DFT results

Q: What does r2SCAN+rVV10 give for the band of the Si-H stretch of SiH bonded to Ge (one mode per cell) at the reacting site after the step SiH2Cl* → SiH* + HCl(g) (at two bonded surface atoms (Ge-SiH2Cl and Ge-H)) on otherwise H-saturated Si(110) surface (simulation cell of 1.3 nm²) (remark: the product may have lower forms)?
A: The mean length of the stretching bonds is 1.523 Å and the Cartesian force constant between the bond's two atoms (along the bond) is 14.2 eV/Å².

Q: What does PBEsol give for the band of the O-H stretch of OH bonded to Hf (the highest in wavenumber of 3 such; one mode per cell) at the reacting site before the step Hf-O-H* + SiH3(NiPr2) → Hf-O-SiH3* + HNiPr2 (earlier: HfCl4 binds at O-H and loses Cl as HCl, then H2O replaces the grafted group's Cl with OH, releasing HCl (three times)) on α-cristobalite SiO2(101) with 4.9 single silanols per nm² (1.6 nm² cell)?
A: The mean length of the stretching bonds is 0.964 Å.

Q: What does rev-vdW-DF2 give for the band of the antisymmetric C-H stretch of CH3 bonded to Si (4 modes per cell) at the reacting site after the step N-H* + SiMe2(NMe2)2 → N-SiMe2(NMe2)* + HNMe2 on NH2/NH-terminated β-Si3N4(0001) (6.0 NH2 nm⁻², 6.0 NH nm⁻²) (simulation cell of 1.5 nm²) (remark: the product may have lower forms)?
A: The mean length of the stretching bonds is 1.103 Å.